Simulation summary

formula  method  d(B-C) to the leaving ligand in the reactant [angstrom]  total Wiberg-Mayer bond order to the dissociating ligand  relaxed force constant of the dissociating bond [N/m]  Bader charge of the leaving ligand in the reactant [e]  non-ZPE-corrected dissociation energy to fragments in their unrelaxed geometries [kJ mol⁻¹]
gas-phase reaction BMe2(CH2SiMe3) → BMe2 + CH2SiMe3  PBE0-D3(BJ)  1.548  1.08  373  -0.66  503
gas-phase reaction BMe2(OiPr) → BMe(OiPr) + Me  PBE0-D3(BJ)  1.579  0.99  353  -0.67  479
gas-phase reaction BMeF2 → BF2 + Me  PBE0-D3(BJ)  1.554  1.01  402  -0.63  507
the gas-phase reaction BMe2(OEt) → BMe(OEt) + Me  PBE0-D3(BJ)  1.576  1.00  359  -0.67  482
gas-phase reaction B(CH2tBu)Cl2 → BCl2 + CH2tBu  PBE0-D3(BJ)  1.558  1.02  376  -0.60  478
gas-phase reaction BMe3(CO) → BMe3 + CO  PBE0-D3(BJ)  1.552  0.95  228  -0.19  113
gas-phase reaction BCl3(CO) → BCl3 + CO  PBE0-D3(BJ)  1.633  0.81  156  -0.06  81
the gas-phase reaction BMe2(nPr) → BMe2 + nPr  PBE0-D3(BJ)  1.571  1.01  360  -0.66  470